Calculated properties

Task: estimate the r2SCAN result for Ni2PtRhSi2 [P-62m].
Answer: shear modulus G 61.9 GPa and elastic modulus (E) 171 GPa

Q: What does PBE give for LiMgPPt [F-43m]?
A: The average volume per atom is 14.6 Å³/atom.